First-principles data

Compound	Space group	System	Functional	Remark	Result
Ga2Al2N3As	#156	-	rev-vdW-DF2	-	density of states within about 0.2 eV of the Fermi level 0.140 states/eV per atom
Zn3Mg4O7	#166	+2.25% uniaxial strain along [0001], other dimensions held	LDA	-	hole mass (harmonic mean over directions) 1.170 m_e
ZnCaSeTe	#160	-	PBEsol	-	static dielectric constant 9.1
In3Ga3As4Sb2	Cm	-	PET-MAD-S 1.6+D3(BJ) (machine-learned potential)	-	volume 27.1 Å³ per atom
Pb3HgVP4	P-43m	-	PBEsol	doubtful	density of states within about 0.2 eV of the Fermi level 0.466 states/eV per atom
Co2Ni2AlSi7	Fmm2	-	PBE	-	calculated band gap 0.00 eV
Pb2BiLiO6	#146	-1% biaxial strain in the (0001) plane	vdW-DF-C09	-	energy relative to the unstrained cell 1.542 meV/atom; mean in-plane stress, positive in tension -1.742 GPa
ZrSi2C3	#186	-	PBEsol+SOC	-	electron effective mass 0.55 electron masses
Al8Fe4Y	#139	-	PBE	-	volume 14.6 Å³ per atom
Hf3Si3N8	#174	-	PBEsol	-	electron effective mass 0.42 electron masses
SnGeO2	-	2D sheet, +2.4% uniaxial strain along a shortest lattice vector	HSEsol	-	calculated band gap 3.78 eV
Cu2InAlSe4	P-3m1	-	PBE	-	electron effective mass 0.13 electron masses